Calculated properties

r2SCAN gives TaNbO5 (Cm) (-1.5% biaxial strain in the (001) plane) a calculated smallest direct gap of 3.549 eV. HSE06 predicts that a sheet of ordered ZrS0.5Se1.5 has a calculated smallest direct gap of 1.138 eV. HSE06 predicts that skutterudite IrSb3 (-2.4% uniaxial deformation along [111], cell otherwise fixed) has a calculated smallest direct gap of 0.774 eV. revPBE+D3(BJ) gives SnCdO2 (P4mm, no. 99) a calculated smallest direct gap of 1.147 eV.